r2SCAN run on orthorhombic InAuTi2 (Pmmm) finished: theoretical band gap including spin-orbit coupling = 0.00 eV
r2SCAN run on tetragonal MnHf2Si2 (P4/mbm) finished: theoretical band gap including spin-orbit coupling = 0.00 eV
r2SCAN run on monoclinic Pt2Ca8Ge (Cm) finished: theoretical band gap including spin-orbit coupling = 0.00 eV
r2SCAN run on CuAgAu2 (P4/mmm) finished: theoretical band gap including spin-orbit coupling = 0.00 eV
r2SCAN run on tetragonal Pd4RhSr2Sb3 (P-4m2) finished: theoretical band gap including spin-orbit coupling = 0.00 eV
r2SCAN+rVV10 run on cubic PbCs4Ge3Cl12 (Im-3m) finished: theoretical band gap including spin-orbit coupling = 0.73 eV
r2SCAN+rVV10 run on monoclinic HfLaCa2As4 (P2/m) finished: theoretical band gap including spin-orbit coupling = 0.00 eV
r2SCAN run on trigonal Pt2YLiGe2 (P-3m1) finished: theoretical band gap including spin-orbit coupling = 0.00 eV
r2SCAN run on tetragonal InPd2Pu2 (P4/mbm) finished: theoretical band gap including spin-orbit coupling = 0.00 eV
r2SCAN run on monoclinic Au5Si (Cm) finished: theoretical band gap including spin-orbit coupling = 0.00 eV
HSE06 run on tetragonal AgNaTe2Se4 (I-42m) finished: theoretical band gap including spin-orbit coupling = 0.00 eV
HSE06 run on monoclinic AuCuMg2As2 (Pm) finished: theoretical band gap including spin-orbit coupling = 0.00 eV
r2SCAN run on tetragonal Sn2InAgSr (I-4m2) finished: theoretical band gap including spin-orbit coupling = 0.00 eV
r2SCAN+rVV10 run on monoclinic PtCuS4 (C2/c) finished: theoretical band gap including spin-orbit coupling = 0.00 eV
r2SCAN run on tetragonal Cu2TiHf3 (P4mm) finished: theoretical band gap including spin-orbit coupling = 0.00 eV
r2SCAN run on cubic MnCrWV (F-43m) finished: theoretical band gap including spin-orbit coupling = 0.00 eV